Formula	Space group	System	Method	Remark	Highest optical phonon frequency at Γ [1/cm]
GeSiCSn	#160	-	PET-OMat-S (machine-learned potential)	without LO-TO splitting	698
Y₅InN₆	#10	+2.4% (010) biaxial strain	PBEsol	without LO-TO splitting	544
MgIn₃	#139	-	PET-OMAD-S (machine-learned potential)	without LO-TO splitting	164
Al3GaP2As2	Amm2	-1.6% uniaxial strain along [100]	r²SCAN	without LO-TO splitting	425